Computed values

formula  symmetry  theory  density [g/cm³]  states at Fermi level [per eV per atom]
Cr7O12  R3c  r2SCAN+U  4.88  0.079